RPBE//rev-vdW-DF2 run on CH₃C adsorbed on Ru(0001), surface cell area 1.02 nm² (remark: a forced packing, past saturation) finished: mean formation energy per adsorbate (12.8 per nm², against CH4(g) and H2(g)) = 3.00 eV
RPBE run on interstitial F atom at the TiN(111)/Al₃Sc(111) coincidence interface with N termination on the TiN side, one solute per 0.87 nm² of interface, lattice-matched at 1:4 surface cells with a 0° twist, mismatch strain of -3.4% and -3.4% taken up by TiN (remark: the same calculation in r2SCAN missed its lab check; an idealized interface, with no sites tried inside the TiN; the fracture surfaces are metastable; the conductor would break within itself first) finished: Rice-Wang change in the work of separation per solute atom (negative if embrittling) (solute on the TiN fracture surface) = -1.23 eV
transition-state theory on optB88-vdW//r2SCAN+rVV10 run on NH₂/NH-terminated amorphous Si₃N₄ (4.3 NH₂/nm², 4.3 NH/nm²), reaction N-H* + HfCp(OMe)3 → N-Hf(C5H5)(OMe)2* + MeOH (HfCp(OMe)3 = (cyclopentadienyl)trimethoxohafnium) at a full inhibitor layer of acetic acid (bound by AcOH + NH2* → C2H3O2* + NH3; 4.3 per nm²), less one molecule per cell,, 1.16 nm² periodic slab, gas held at 10 Pa (remark: not checked against measurements; its edge-sharing tetrahedra may be unusually reactive; one patch of a glass that a learned potential made; the slab has a lower form; with estimated vibrations) finished: Arrhenius activation energy of the reaction from the adsorbed state (250 °C) = 0.97 eV, log10 of the rate constant of the reaction from the adsorbed state in s⁻¹ (250 °C) = -1.4, log10 of the reverse rate constant in s⁻¹ (250 °C) = 10.8, log10 of the reaction probability per collision (250 °C) = -9.0
B2GP-PLYP-D3(BJ)//ωB97X-D3(BJ) run on dissociation of HOCl into ClO and H in the gas phase (remark: not checked against measurements) finished: bond dissociation energy at 0 K = 3.95 eV
HSE06 on r2SCAN geometries run on amorphous InGaZnO4, O atom (bonded to 2 In, 1 Ga and 1 Zn; 3.74 Å from the defect) at an O vacancy (charge +2; the missing O was bonded to 1 In, 1 Ga and 1 Zn; nearest metals In at 2.1 Å, Ga at 2.3 Å, Zn at 2.4 Å, In at 3.0 Å and In at 3.4 Å) (remark: such values missed their lab check; a learned potential made the glass) finished: quadrupole coupling C_Q of ¹⁷O = -2.24 MHz
HISS run on 4H-silicon carbide, V_C-Ti_Si, hk configuration, C(h) and Si(k) sites, total magnetic moment 1 μ_B for q = +1 and 0 μ_B for q = 0 (remark: the spin is unsure; a lower electronic state was found; such values missed their lab check) finished: emission width at 0 K (electron capture at charge +1) = 0.42 eV, emission width at 0 K (hole capture at charge 0) = 0.40 eV
optB86b-vdW on r2SCAN geometries run on TiN (titanium nitride) (#225), Zn impurity, rich limits from the elemental reference phases or the onset of spontaneous vacancy formation, neglecting secondary compound phases (remark: not checked against measurements) finished: equilibrium activation energy of diffusion as an interstitial, from its most stable site (Ti-rich) = 7.19 eV, equilibrium activation energy of diffusion as an interstitial, from its most stable site (N-rich) = 9.70 eV
a collision-limit estimate on ωB97M(2)//PBE0-D3(BJ) run on gas-phase reaction TeMe(SiH3) → TeMe + SiH3 (remark: not checked against measurements; spin-orbit coupling is treated only roughly) finished: log10 of an upper bound on the high-pressure rate constant in s⁻¹ (200 °C) = -11.3, log10 of an upper bound on the high-pressure rate constant in s⁻¹ (300 °C) = -6.3, log10 of an upper bound on the high-pressure rate constant in s⁻¹ (400 °C) = -2.8
scalar-relativistic PBE0 run on isolated system of one neutral beryllium atom and one neutral chromium atom, head-on approach along the lowest potential curve found, at the stated c.m. energy (remark: not checked against measurements) finished: distance of closest approach (at 1000 eV) = 0.2865 Å, distance of closest approach (at 3000 eV) = 0.1685 Å
r2SCAN with HSE06 band edges run on B-niobium(V) oxide (#15), Ti_Nb defect, each chemical potential set to the energy per atom of the pure element (remark: not checked against measurements) finished: formation energy with Fermi level in mid gap = 0.48 eV, most stable charge with Fermi level in mid gap = -1 e
CCSD(T)//ωB97X-D3(BJ) run on gas-phase abstraction pathway from SnCl₂ + SiH₃ to SnCl + SiH₃Cl (remark: the same calculation in ωB97M-V missed its lab check on activation energies; its basis overbinds saddles with such heavy atoms, so the barrier is probably too low) finished: activation enthalpy at 298 K (from separated reactants, doublet path) = -29.7 kJ/mol
RPBE//rev-vdW-DF2 run on reaction Mo((CH3)3CN)2(N(CH3)2)(NH2)* → Mo((CH3)3CN)2(N(CH3)2)* + NH2* on Mo/N-terminated β-Mo2N(001) (remark: the program warned about an electronic state) finished: activation barrier from the adsorbed reactant = 0.88 eV